Computed values

Sr$_5$Zn$_2$Sn$_5$ (C2/m, #12)
functional: DFT (r2SCAN)
hyperbolic window width: 0.59 eV
interband ε$_2$ averaged over 800–2500 nm: 27

MgPtCu$_2$ (I$\bar{4}$m2, #119)
functional: DFT (r2SCAN)
hyperbolic window width: 0.00 eV
interband ε$_2$ averaged over 800–2500 nm: 25

La$_2$Rh$_4$Sn$_3$Sb (P$\bar{4}$m2, #115)
functional: DFT (r2SCAN)
hyperbolic window width: 0.00 eV
interband ε$_2$ averaged over 800–2500 nm: 35

Sr2Mg4Au3In (P-4m2)
functional: DFT (r2SCAN)
hyperbolic window width: 0.00 eV
interband ε$_2$ averaged over 800–2500 nm: 36